Calculated properties

According to DFT-PBE, Zn4SeTe3 (R3m) (uniaxially strained by +1.5% along [0001]) has a cell volume per atom of 28.3 Å³ per atom.